| Compound | Symmetry | Functional | Result |
|---|---|---|---|
| AuIrS₂ | P6₃/mmc, #194 | DFT (r2SCAN) | centroid of the Au-projected phonon DOS 79 1/cm; centroid of the Ir-projected phonon DOS 165 1/cm; centroid of the S-projected phonon DOS 361 1/cm |
| AlB2 | P6/mmm | DFT (r2SCAN) | centroid of the Al-projected phonon DOS 263 1/cm; centroid of the B-projected phonon DOS 631 1/cm |
| CdMn3Br8 | R-3m | r2SCAN+U+rVV10 | centroid of the Cd-projected phonon DOS 97 1/cm; centroid of the Mn-projected phonon DOS 140 1/cm; centroid of the Br-projected phonon DOS 110 1/cm |
| V3Te2 | I4/mmm | r2SCAN+rVV10 | centroid of the V-projected phonon DOS 192 1/cm; centroid of the Te-projected phonon DOS 112 1/cm |
| Sm₃SbO₃ | C2/m, #12 | DFT (r2SCAN) | centroid of the Sm-projected phonon DOS 126 1/cm; centroid of the Sb-projected phonon DOS 105 1/cm; centroid of the O-projected phonon DOS 373 1/cm |
| ErPdTl | P6̄2m, #189 | DFT (r2SCAN) | centroid of the Er-projected phonon DOS 84 1/cm; centroid of the Pd-projected phonon DOS 108 1/cm; centroid of the Tl-projected phonon DOS 85 1/cm |
| Ca₂MnGaS₅ | Cmc2₁, #36 | DFT (r2SCAN) | centroid of the Ca-projected phonon DOS 164 1/cm; centroid of the Mn-projected phonon DOS 182 1/cm; centroid of the Ga-projected phonon DOS 183 1/cm; centroid of the S-projected phonon DOS 230 1/cm |
| ε-Fe2N-type ditungsten carbide | - | DFT (r2SCAN) | centroid of the W-projected phonon DOS 139 1/cm; centroid of the C-projected phonon DOS 656 1/cm |